Crystal, Symmetry, Case, experiment, Functional, Remark, Result
Hf₄SnC₂Se, P-6m2, "point defect Br_Se, 1 in 4", -, r2SCAN+SOC, doubtful: it includes the strain energy of another functional's geometry, substitutional energy 1.45 eV
orange HgI₂, I4₁/amd, -, "HgI2 (phase not stated): hole mass = 1.03 m_e (single crystal, in the basal plane, 1.2 K, cyclotron resonance); HgI2 (red, P42/nmc): band gap = 2.2 eV (approximate value)", HISS, -, calculated lowest direct band-gap energy E_dir 2.592 eV; directionally averaged hole effective mass (harmonic mean) 0.632 mₑ
OsCl₄, Cmmm, "neutral point defect V_Cl (1-fold site), 30-atom cell, Os-rich", -, r2SCAN+D3(BJ)-ATM, -, defect formation enthalpy ΔH_f 1.53 eV
brookite TiO₂(0 1 0) slab, -, 4.6 Å film, "TiO2 (brookite, Pbca): mean surface energy = 1 J/m² (calorimetry)", PET-OMAD-S (machine-learned potential), -, γ_surf 0.76 J/m²
Ni₆SiS₂, I4mm, -, -, r²SCAN, -, ΔH_f -0.40 eV atom⁻¹
CaMg₃Mo₄O₁₆, C2, -, -, MS2, doubtful, directionally averaged hole effective mass (harmonic mean) 2.912 mₑ
TiVRhGa, F-43m, -, -, r²SCAN, -, lattice constant a 6.132 Å
Zr₆AuSn, Pm-3, "point defect Cd_Sn, 1 in 4", -, r2SCAN-L, -, DOS near E_F (about ±0.4 eV) 0.915 states/eV per atom
Mo3S3Se2Te, P1, "neutral S vacancy (site 2 of 3), 36-atom cell, from the pure elements", -, r2SCAN+D3(BJ), -, defect formation enthalpy ΔH_f 3.32 eV
ordered In₀.₈₇₅Ga₀.₁₂₅P₀.₈₇₅Sb₀.₁₂₅, Cm, "neutral point defect Pᵢ, 32-atom cell, from the pure elements", -, PET-OMat-S+D3(BJ) (machine-learned potential), -, defect formation enthalpy ΔH_f 2.07 eV
Zr₂WTiTe₈, C2/m, "ultrathin sheet, 2 layers", -, HSE, -, DOS near E_F (about ±0.2 eV) 0.475 states/eV per atom
PtNi₂Ge₄(10-11) slab, R-3m, 9.8 Å film, -, PET-OMat-S (machine-learned potential), -, γ_surf 0.87 J/m²
MgYAl₄, -, "slab cut parallel to the (100) plane, about 9 Å thick ({11-20} on the underlying hexagonal axes)", -, GGA-PBEsol, -, workfunction 4.08 eV
MnAl12, Im-3, "Au substituting for Al, 8.33% Au", -, LDA, -, DOS near E_F (about ±0.4 eV) 0.438 states/eV per atom
La₄SnPbO₁₀, P2/m, -, -, LDA, -, directionally averaged hole effective mass (harmonic mean) 1.757 mₑ
BiAlB2O6, C2, -, -, GGA-PBEsol, -, mean interatomic distance between boron and its 3 nearest neighbouring atoms 1.377 Å; mean interatomic distance between aluminum and its 3 nearest neighbouring atoms 1.747 Å